Computed values

amorphous InGaZnO4 of low density (5.24 g/cm³), Ga atom (bonded to 5 O; 2.70 Å from the defect) at interstitial H (charge -1; as H on metal; nearest metals Zn at 1.6 Å, Zn at 1.7 Å, Ga at 2.7 Å, Zn at 3.1 Å and In at 3.1 Å)
functional: HSE06 on r²SCAN geometries
remark: such values missed their lab check; a learned potential made the glass; usually not the lowest form at this charge
⁷¹Ga NMR quadrupolar coupling parameter C_Q: 7.2 MHz